DFT results

formula & symmetry & system & theory & remark & result \\
\hline
Hf4C3N & Pm-3m & (100) surface & r2SCAN & on the HfC side of (100), with the saddle 0.08 eV below the gas & r2SCAN E$_{act}$ for surface dissociation of NH$_3$ (gas-phase initial state) 0.00 eV \\
(103)-oriented Mn$_2$YSi$_2$ surface & I4/mmm & - & r2SCAN & on (103), next to Mn & r2SCAN E$_{act}$ for surface dissociation of NH$_3$ (gas-phase initial state) 0.46 eV; dissociation barrier of adsorbed NH$_3$ (r2SCAN) 1.42 eV; TS energy for NH$_3$ bond scission calculated with the r2SCAN meta-GGA 0.46 eV \\
UZr3C4 & I4132 & (100) surface & r2SCAN & on (100), with the saddle 0.15 eV below the gas & r2SCAN E$_{act}$ for surface dissociation of NH$_3$ (gas-phase initial state) 0.00 eV \\
(10$\bar{1}$10)-oriented Hf$_5$C$_3$N$_2$ surface & R$\bar{3}$m & - & r2SCAN & on (1 0 −1 10), with the saddle 0.16 eV below the gas & r2SCAN E$_{act}$ for surface dissociation of NH$_3$ (gas-phase initial state) 0.00 eV \\
(10$\bar{1}$4)-oriented TiHfC$_2$ surface & R$\bar{3}$m & - & r2SCAN & on (10−14), with the saddle 0.03 eV below the gas & r2SCAN E$_{act}$ for surface dissociation of NH$_3$ (gas-phase initial state) 0.00 eV \\
(110)-oriented Sn$_3$Ca$_4$Sr$_5$Na$_2$O$_4$ surface & Cmmm & - & r2SCAN & on (110), with the saddle 0.46 eV below the gas & r2SCAN E$_{act}$ for surface dissociation of NH$_3$ (gas-phase initial state) 0.00 eV \\
(110)-oriented Al$_3$GaAs$_4$ surface & P$\bar{4}$3m & - & r2SCAN & on (110), with the saddle 1.27 eV below the gas & r2SCAN E$_{act}$ for surface dissociation of NH$_3$ (gas-phase initial state) 0.00 eV \\
TiW2Cr2Co5Ge5 & Imm2 & (010) surface & r2SCAN & on (010), with the saddle 0.40 eV below the gas & r2SCAN E$_{act}$ for surface dissociation of NH$_3$ (gas-phase initial state) 0.00 eV \\